First-principles data

Q: What does PET-OMat-S (machine-learned potential) give for VFeO<sub>4</sub> (space group Cmmm) (remark: without LO-TO splitting)?
A: The highest zone-center phonon frequency is 726 cm-1.

Q: What does PBE+D3(BJ) give for B3 MgS (+0.75% uniaxial strain along [111])?
A: The calculated band gap is 3.52 eV.

Q: What does HSE06@PBE give for monoclinic SnK<sub>2</sub>Cl<sub>6</sub>?
A: The calculated band gap is 4.25 eV.

Q: What does DFT (PBEsol) give for ordered ZnSe<sub>0.25</sub>S<sub>0.75</sub> (space group P-43m)?
A: The lowest optical phonon at the zone centre (negative if imaginary) is 83.48 cm⁻¹, the mean electronic relative permittivity is 6.387 and the birefringence (extraordinary less ordinary index) is 0.000.